{"formula": "La2Ti2SiO9", "sg": "C2/m", "case": "Bi substituting for Ti (site 1 of 2), 1 in 4", "xc": "r2SCANh", "remark": "doubtful: a missing or small moment may come from starting with too little spin, or none", "calculated width of the largest electronic gap close to E_F [eV]": 1.633, "calculated HOMO-LUMO energy gap ΔE_HL [eV]": 0.000, "total spin magnetic moment of the cell [μB]": 0.000, "largest atomic spin magnetic moment [μB]": 0.000}
{"formula": "titanium trisulphide (TiS3)", "sg": "P2_1/m", "case": "Li incorporated on the S sublattice (Li_S) (site 3 of 3), site fraction 1/24", "xc": "hybrid DFT (HSE06)", "remark": "doubtful: a hybrid seldom loses a moment, so this one has probably kept a false state from its start", "calculated width of the largest electronic gap close to E_F [eV]": 1.048, "calculated HOMO-LUMO energy gap ΔE_HL [eV]": 0.000, "total spin magnetic moment of the cell [μB]": 0.000, "largest atomic spin magnetic moment [μB]": 0.011, "experiment": "undoped TiS3 (P21/m): band gap = 1.3 eV"}
{"formula": "Sr2Bi2O5", "sg": "Pnma", "case": "Ge incorporated on the Bi sublattice (Ge_Bi) (site 1 of 2), site fraction 1/8", "xc": "DFT (r2SCAN)", "calculated width of the largest electronic gap close to E_F [eV]": 0.755, "calculated HOMO-LUMO energy gap ΔE_HL [eV]": 0.755}
{"formula": "Cd7ZnS8", "sg": "Amm2", "case": "Ga incorporated on the Cd sublattice (Ga_Cd) (site 2 of 5), site fraction 1/14", "xc": "hybrid DFT (HSE06)", "calculated width of the largest electronic gap close to E_F [eV]": 1.989, "calculated HOMO-LUMO energy gap ΔE_HL [eV]": 0.000}
{"formula": "YCuSnS3", "sg": "Ama2", "xc": "hybrid DFT (HSE06)", "calculated width of the largest electronic gap close to E_F [eV]": 2.095, "calculated HOMO-LUMO energy gap ΔE_HL [eV]": 2.095}
{"formula": "RhIrB2O6", "sg": "R-3", "case": "Pt incorporated on the Ir sublattice (Pt_Ir), site fraction 1/4", "xc": "PBEsol+SOC", "calculated width of the largest electronic gap close to E_F [eV]": 0.667, "calculated HOMO-LUMO energy gap ΔE_HL [eV]": 0.000}
{"formula": "SnSi5N8", "sg": "Pm", "case": "In substituting for Si (site 5 of 5), 1 in 10", "xc": "DFT-PBEsol", "remark": "doubtful: the moment doesn't fit the electron count, so bands are partly filled on this k-mesh", "calculated width of the largest electronic gap close to E_F [eV]": 2.511, "calculated HOMO-LUMO energy gap ΔE_HL [eV]": 0.000}
{"formula": "BiSeI", "sg": "P21/m", "case": "Br substituting for I, 1 in 8", "xc": "rVV10", "calculated width of the largest electronic gap close to E_F [eV]": 1.044, "calculated HOMO-LUMO energy gap ΔE_HL [eV]": 1.044, "experiment": "undoped BiSeI (SbSI type, Pnma): band gap = 1.32 eV"}
{"formula": "SiGe", "sg": "P-4m2", "xc": "DFT (LDA)", "calculated width of the largest electronic gap close to E_F [eV]": 0.361, "calculated HOMO-LUMO energy gap ΔE_HL [eV]": 0.361, "experiment": "Si0.5Ge0.5 (alloy, amorphous): optical gap = 1.45 eV (film, hydrogenated a-Si,Ge:H, about 50 at.% Ge, glow discharge, Tauc plot)"}
{"formula": "CuGa4AlTe8", "sg": "P-42m", "case": "neutral native Te interstitial (Te_i), simulation box of 28 atoms", "xc": "hybrid DFT (HSE06)", "calculated width of the largest electronic gap close to E_F [eV]": 0.463, "calculated HOMO-LUMO energy gap ΔE_HL [eV]": 0.463}
{"formula": "BaSrCu2S2F2", "sg": "P4mm", "case": "neutral F vacancy, 32-atom cell", "xc": "hybrid DFT (HSE06)", "calculated width of the largest electronic gap close to E_F [eV]": 1.320, "calculated HOMO-LUMO energy gap ΔE_HL [eV]": 0.827, "largest atomic spin magnetic moment [μB]": 0.041}
{"formula": "Ni4B4ClF19", "sg": "C2", "xc": "DFT-PBEsol", "remark": "not the ground state; doubtful", "calculated width of the largest electronic gap close to E_F [eV]": 2.493}